Simulation summary

Within DFT (r2SCAN), an O atom (bonded to 3 In; 2.98 Å from the defect) at an O vacancy (charge 0; the missing O was bonded to 2 In and 2 Zn; nearest metals Zn at 1.5 Å, Zn at 1.9 Å, In at 1.9 Å, In at 2.4 Å and Ga at 3.5 Å) in InGaZnO<sub>4</sub> (amorphous, quench rate = 270 K/ps) (remark: such values missed their lab check; a learned potential made the glass) is found to have a quadrupole coupling C_Q of ¹⁷O of 6.53 MHz and a field-gradient asymmetry η of 0.45.